amorphous InGaZnO₄ generated with a cooling rate of 3 K/ps, O atom (bonded to 2 In and 1 Ga; to 1 In, 2 Ga and 1 Zn without the defect; 1.65 Å from the defect) at an O vacancy (charge +2; the missing O was bonded to 3 In; nearest metals In at 1.9 Å, In at 2.3 Å, In at 2.3 Å, Ga at 3.0 Å and Ga at 3.5 Å) by LAK on r2SCAN geometries (remark: such values missed their lab check; a learned potential made the glass) → nuclear quadrupole coupling constant C_Q of ¹⁷O 5.64 MHz